α-cristobalite SiO2(101) with a single-silanol density of 4.9 nm⁻², band of the O-H stretch of weakly hydrogen-bonded OH bonded to Si (3 modes per cell) at the reacting site before the step La-O-H* + HfCl4 → La-O-HfCl3* + HCl (earlier: LaCp3 binds at O-H and loses Cp as CpH, then H2O replaces the grafted group's Cp with OH, releasing CpH (twice)), slab model with a cell area of 1.6 nm²
functional: DFT-PBEsol
remark: not checked against measurements; other bonds also changed, which the equation doesn't show; rough, from few k-points
infrared intensity (per cell, summed over both in-plane directions): 830 km/mol